First-principles data

Crystal  Symmetry  System  Method  Remark  Sn–Zn nearest-neighbour bond length for charge +1 [Å]  Distance of the Sn atom from the lattice site, charge +1 [Å]  Sn–Zn nearest-neighbour bond length for charge 0 [Å]  Distance of the Sn atom from the lattice site, charge 0 [Å]  Sn–Zn nearest-neighbour bond length for charge -1 [Å]  Distance of the Sn atom from the lattice site, charge -1 [Å]
MgZn3Se4  P-43m  Sn on Se's site, an ordered alloy  DD-RSH-CAM  this charge state isn't settled  2.59  0.65  2.57  0.56  2.54  0.14